Computed values

formula  symmetry  case  method  remark  result
CaSi2  #166  calcium-on-silicon-site plus silicon monovacancy pair  RPBE  the same calculation in r2SCAN missed its lab check on diffusion in compounds  effective formation energy at 300 °C and exact stoichiometry 2.45 eV
N on O's site in amorphous In-Ga-Zn oxide (In:Ga:Zn = 2:1:2)  -  at an O site originally bonded to Ga at 1.90 Å, In at 2.04 Å, In at 2.11 Å, Fermi level at the conduction band minimum, against ½N2 and ½O2  DFT-HSE06  a learned potential made the glass; not checked against measurements, and a related check on crystals missed; a single hole may be bound too weakly; one site in one model  defect formation energy, q = 0 4.76 eV
Al-doped tetragonal (P42/nmc) HfO2 with Al on 6.25% of cation sites and compensating vacancies on 1.56% of O sites  -  in-plane cell vectors of the polar phase's (001) plane scaled by -1% biaxial strain, own orientation of lowest energy, one special quasi-random Hf30Al2O63 cell  r²SCAN+rVV10  not checked against measurements; the tetragonal cell is distorted, and is tetragonal only on average  min(apc, bpc, cpc) 4.948 Å; length of the middle pseudocubic axis 5.082 Å; longest pseudocubic axis 5.171 Å
gas-phase ion-pair dissociation e⁻ + TaOI2 → TaOI⁺ + I⁻ + e⁻  -  -  r²SCAN-D4//ωB97X-D3(BJ)  not checked against measurements  thermochemical threshold Eth(0 K) 8.49 eV